Simulation summary

| crystal | symmetry | case | functional | remark | surface energy [J/m2] |
|---|---|---|---|---|---|
| Cs6Pb5GaBr18 | P-1 | (010) facet | r2SCAN+rVV10 | - | 0.22 |
| B4As3P | Pmn21 | (120) facet | r²SCAN | - | 1.40 |
| La6AgSb5 | Cmcm | (131) facet | r²SCAN | - | 0.60 |
| PtTe | P63/mmc | (11-24) surface | r²SCAN | - | 0.30 |
| HfSnO4 | P2/c | (111) surface | r²SCAN | - | 1.47 |
| Ta8Ir8Cu3Ga3Sn5 | R3m | (0001) surface | r²SCAN | may be polar | 1.93 |
| Li3IrPd4Cd4In4 | P-43m | (110) surface | r2SCAN+rVV10 | - | 1.18 |
| Yb2TaN3 | C2/c | (101) facet | r²SCAN | - | 1.15 |
| La3SiN | Pm-3m | (110) surface | r²SCAN | - | 0.86 |
| BaW30Al4Ge2B32 | Cmmm | (001) surface | r²SCAN | - | 0.86 |
| AgAu5 | R32 | (11-23) facet | r²SCAN | - | 0.97 |
| chalcopyrite MgSiN2 | - | (110) facet | r²SCAN | - | 2.26 |
| Ba3TiSnS7 | P63 | (11-20) facet | r2SCAN+rVV10 | - | 0.57 |
| Ru4ZnGa2Sn | P4/mmm | (001) facet | r2SCAN+rVV10 | - | 2.32 |
| Nb3GaSi5 | C2 | (201) facet | r²SCAN | - | 1.94 |
| Co4Al5Si | P3m1 | (0001) facet | r²SCAN | - | 1.90 |
| Sc4Se3SCl4 | P21/m | (102) surface | r2SCAN+D4 | - | 0.16 |
| Ba3SnO | P63/mmc | (21-31) facet | r2SCAN+rVV10 | may be polar | 0.72 |
| TlBO2 | R-3c | (10-11) facet | r2SCAN+rVV10 | - | 0.22 |
| Mo2N3 | Cm | (13-2) facet | r²SCAN | - | 2.13 |
| RhIr3Si2 | P-4m2 | (112) surface | r²SCAN | - | 2.18 |
| Cu4BeSi2S7 | Cc | (010) facet | r²SCAN | - | 0.44 |
| BaHf6N9 | P-1 | (10-2) facet | r²SCAN | - | 1.13 |
| CaMgSnSiP4 | Pc | (010) surface | r²SCAN | - | 0.63 |